With HSE12s+SOC, we obtain for ordered WGe₀.₂₅Si₁.₇₅ [P4mm, no. 99] a theoretical band gap Eg of 0.0 eV. Calculations on NaLiAu2F8 [C2/m] (+3.6% biaxial strain in the (001) plane) with GW (G0W0@r2SCAN) yield a theoretical band gap Eg of 6.8 eV. Calculations on Au3ZnGa2 [P4/mmm] (on the lattice of Ir3ZnGa2) with HSE12s yield a theoretical band gap Eg of 0.0 eV. Calculations on AgGeS₂Se [C2/m, no. 12] ((001) biaxial strain, ε∥ = +3%, ε⊥ = 0) with HSE06+D3(BJ) yield a theoretical band gap Eg of 0.0 eV. Calculations on ordered Hf₀.₅Zr₀.₅V₅ [C2/m, no. 12] ((001)-plane biaxial strain: -0.8%) with PBEsol yield a theoretical band gap Eg of 0.0 eV. With LDA, we obtain for BeCdZnS3 [Cm] a theoretical band gap Eg of 1.9 eV. With SCAN+rVV10, we obtain for MoO2I2 [Cc] (on the lattice of MoO2Br2) a theoretical band gap Eg of 0.5 eV. Calculations on Ti6ZnSn [Pm-3] (on the lattice of Ti6ZnGa) with HSEsol yield a theoretical band gap Eg of 0.0 eV.